Task: estimate the r2SCAN+rVV10 result for the band of the symmetric Ga-C stretch of CH2 bonded to C and Ga (2 modes per cell) at the reacting site after the step O-H* + GaEt3 → O-GaEt2* + C2H6 on hydroxylated monoclinic HfO₂(1̄11) with terminal and bridging OH densities of 2.3 and 2.3 nm⁻² respectively (1.3 nm² cell) (remark: not checked against measurements; the product may have lower forms; less sure, as it couples to atoms that were held).
Answer: infrared intensity (per cell, field normal to the surface) 11 km/mol

Q: What does r2SCAN ΔSCF on r2SCAN+rVV10 geometries give for a C atom (bonded to 3 H and N; one of 4 alike) of intact adsorbed Hf(NEtMe)4 on uncovered, distorted (100) face of TaN in its cubic phase (coverage 0.65 per nm²) (remark: not checked against measurements; the thin slab distorts; the surface is metastable, as it has a lower form; the slab is probably too thin, so it may be 0.4 eV off)?
A: The initial-state part of the C 1s shift (relative to C bonded to 3 H and N in gaseous Hf(NEtMe)4, a mean over 4 such atoms, after adding the adsorbate-free surface's work function) is 1.00 eV.

Q: What does ωB97X-D3(BJ) give for the transition state of the gas-phase oxidative addition NbCp(CO)3 + CH3OH → NbH(CH3O)Cp(CO)3 (singlet path)?
A: The O-H distance (breaking bond) is 1.47 Å, the O-H Mayer bond order (breaking bond) is 0.21, the Nb-O distance (forming bond) is 2.19 Å, the Nb-O Mayer bond order (forming bond) is 0.56, the Nb-H distance (forming bond) is 1.80 Å and the Nb-H Mayer bond order (forming bond) is 0.45.

Task: estimate the LAK on r2SCAN geometries result for an In atom (bonded to 6 O at 2.12 to 2.35 Å) in amorphous In-Ga-O with In:Ga = 1:2 (defect-free, quenched sample 4) (remark: such values missed their lab check, which had only other elements; a learned potential made the glass).
Answer: quadrupole coupling C_Q of ¹¹⁵In -197 MHz

Q: What does RPBE on r2SCAN geometries give for Ir diffusion via vacancies in hafnium nitride (HfN) in Fm3̄m (on N's site, paired with a vacancy of N) (remark: not checked against measurements; activation energies built on it missed their lab check)?
A: The migration barrier (in all three dimensions) is 2.95 eV and the top of the highest hop in which the guest moves (above the lowest guest-vacancy pair) is 2.69 eV.

Task: estimate the r2SCAN+rVV10//rev-vdW-DF2 result for CH₃C(O)CHCCCH(ads) on Rh(100) (remark: the same calculation in rev-vdW-DF2 missed its lab check).
Answer: formation energy (against CH4(g), H2O(g) and H2(g)) 5.97 eV

Q: What does r²SCAN give for a Ga atom (bonded to 4 O; 3.67 Å from the defect) at an O vacancy holding one H (charge -1; as H on metal; the missing O was bonded to 1 In, 2 Ga and 1 Zn; nearest metals Zn at 1.9 Å, Ga at 1.9 Å, In at 2.5 Å, Ga at 2.9 Å and Ga at 3.1 Å) in amorphous InGaZnO4 (remark: such values missed their lab check; a learned potential made the glass; it may ionize in a larger cell; metals trap two of the electrons, and in HSE06 such forms are almost never as stable as charge +1; includes a lasting rearrangement of the glass)?
A: The quadrupole coupling C_Q of ⁷¹Ga is 15.9 MHz and the field-gradient asymmetry η is 0.41.

Task: estimate the HSE result for a Nb atom occupying a Mg lattice site (Nb_Mg) in ordered Mg₀.₅Zn₀.₅O in Pmc2₁ (an ordered alloy) (remark: a less sure level).
Answer: emission width at 300 K (hole capture at charge +2) 0.77 eV